Computed values

According to GGA-PBE, GaSn3 (Fm-3m) (at 1.5 GPa) has a cell volume per atom of 25.4 Å^3/atom.
At the GGA-PBE level, Mg2PBr (R3m) (-1% biaxial strain in the (11-20) plane) shows a cell volume per atom of 28.0 Å^3/atom.